Simulation summary

* kyanite (Al2SiO5), (001) in-plane biaxial strain of -1%: r²SCAN (remark: doubtful: a label or description may not fit the structure that was computed) shortest distance from Al to its first shell of neighbours 1.825 Å, longest distance from Al to its first shell of neighbours 1.981 Å, strain normal to the (001) plane 0.578 %
* Co2AlSi2 (space group P-3m1): LDA density of states within about 0.2 eV of the Fermi level 0.282 states/eV per atom, shear modulus (Hill average) 111.7 GPa, Young's modulus (Hill average) 282.6 GPa, elastic constant C11 347.8 GPa, elastic constant C12 103.8 GPa, elastic constant C13 117.6 GPa